[PBEsol] orthorhombic Zn2CdHgS3Se in Amm2, No. 38 (remark: without LO-TO splitting): highest phonon wavenumber at q = 0 (without LO–TO splitting) = 300 cm^-1
[PBEsol] tetragonal Nb2Ni4Al3Ge3 in I4/mmm, No. 139: volume per atom = 13.3 Å³ per atom
[r²SCAN+D3(BJ)+SOC] orthorhombic Sr2Bi2O7 in Imma, No. 74: volume per atom = 15.0 Å³ per atom
[HSE06] LiFeF6 in P312, on the lattice of LiRuF6: calculated band gap E_g = 4.00 eV
[rSCAN] tetragonal CsLiSe in P4/nmm, No. 129: bulk modulus B = 20 GPa
[HSE06] cubic Mg2SiSe4 in Fd-3m, No. 227, at 1.5 gigapascals: calculated band gap E_g = 1.05 eV
[DD-r²SCANH] trigonal Sn2S3Te in P-3m1, No. 164, under biaxial strain of +0.5% in the (0001) plane: calculated minimum direct band gap = 1.421 eV
[r²SCAN] InGaAl2N4 in I-42m, -1.2% biaxial strain in the (001) plane: relative change in the (001) interplanar spacing = 1.373 %